Calculated properties

GaTe, atomically thin sheet, isotropic in-plane strain of -0.75% by DFT-r2SCAN → directional harmonic mean hole mass ⟨1/mh*⟩⁻¹ 2.169 m₀, energy relative to the unstrained structure 1.209 meV atom⁻¹, average in-plane stress (tensile positive) -0.630 N/m